Computed values

OFR2 gives Ba4CuAgO8 (Cmmm, #65) an average DOS within approximately ±0.4 eV of the Fermi level of 0.597 states/eV per atom.
hybrid DFT (HSE06) gives LaYIn6 (P4/mmm, #123) an average DOS within approximately ±0.4 eV of the Fermi level of 0.388 states/eV per atom.
BEEF-vdW gives the point defect Zn_Ag in Pt3Ag (I4/mmm, #139) (1 of 8 replaced) an average DOS within approximately ±0.4 eV of the Fermi level of 1.109 states/eV per atom.
MGGAC gives Ca3Ni2Zn2Sb4 (P-3m1) an average DOS within approximately ±0.4 eV of the Fermi level of 0.536 states/eV per atom.